PBEsol predicts that Cu<sub>3</sub>Pt<sub>2</sub>Ir (#47) has a calculated E<sub>gap</sub> of 0.00 eV.
HSE06 predicts that AuTePSe (#160) has a calculated E<sub>gap</sub> of 0.28 eV.
HSE06 gives InAg<sub>8</sub> (#139) a calculated E<sub>gap</sub> of 0.00 eV.
HSE06+D3 gives C<sub>5</sub>H<sub>4</sub>O<sub>3</sub> (#14) (under an applied pressure of 8 GPa) a calculated E<sub>gap</sub> of 4.18 eV.